Simulation summary

Task: estimate the HSE06 result for Cu₂MgAl₃PS₅ [P4̄m2, tetragonal].
Answer: theoretical least direct gap 2.76 eV

Q: What does r2SCAN give for a (010) slab of K₂Sn₂S₅ [C2/c, monoclinic]?
A: The surface energy is 0.2 J/m2.

Q: What does r2SCAN give for a (010) slab of lanthanum(III) molybdate [C2/c, monoclinic]?
A: The surface energy is 0.5 J/m2.

Q: What does r2SCAN give for Be₂GeSiN₄ [Pmn2₁, orthorhombic]?
A: The density-of-states mass of the electrons is 0.41 mₑ, the density-of-states mass of the holes is 2.22 mₑ, the electrons' least distance to the next band, among the states near their edge is 0.95 eV, the electron mass in the lightest direction is 0.28 mₑ, the electron mass in the heaviest direction is 0.60 mₑ and the distance from the electrons' edge to the other spin's is 0.00 eV.

Task: estimate the r2SCAN+rVV10 result for Ca₅As₃ [P6₃/mcm, hexagonal].
Answer: formation energy -1.3 eV/atom

Q: What does r2SCAN give for the (0001) surface of GeSi7 [R-3m]?
A: The work function is 4.6 eV.

Task: estimate the r2SCAN+rVV10 result for Ba₃In₂As₄ [C2/c, monoclinic].
Answer: density 5.42 g/cm³, energy above competing phases -23 meV/atom and cohesive energy 3.77 eV/atom

Task: estimate the r2SCAN+rVV10 result for Ca3GeSe2S2 [R-3m].
Answer: binding energy of a hydrogen-like donor 8.5 meV, orbital radius of a hydrogen-like donor 22.2 Å and static permittivity that screens a point charge 38.4

Task: estimate the HSE06 with spin-orbit coupling where it matters, at 300 K result for rock-salt CaS [Fm-3m] (carriers: holes).
Answer: density-of-states mass of the holes in HSE06 1.19 mₑ

Q: What does HSE06 give for Tb(SH)3 [P63/m]?
A: The volume is 16 Å³/atom.

Q: What does r2SCAN+rVV10 give for iron(II) selenide [I4̄m2, tetragonal]?
A: The formation energy is -0.3 eV/atom.
In experiments on FeSe (P4/nmm), the formation enthalpy is -75.3 kJ/mol (298 K).

Task: estimate the r2SCAN result for BaRuO₄ [Pna2₁, orthorhombic].
Answer: density 5.01 g/cm³, energy above competing phases 8 meV/atom and cohesive energy 5.09 eV/atom

Task: estimate the r2SCAN result for NbNF [Imma, orthorhombic].
Answer: bulk modulus 117 GPa

Task: estimate the r2SCAN result for GaSnI₄ [C2/m, monoclinic].
Answer: density 4.43 g/cm³, energy above competing phases 0 meV/atom and cohesive energy 2.41 eV/atom

Q: What does HSE06 give for AgCuZnSiSe₄ [I4̄, tetragonal]?
A: The theoretical band gap is 1.9 eV.

Q: What does r2SCAN, of the electrons alone, at long wavelengths give for Pb₅Hf₄ZrO₁₅ [R3m, rhombohedral]?
A: The refractive index is 2.309 and the birefringence is 0.040.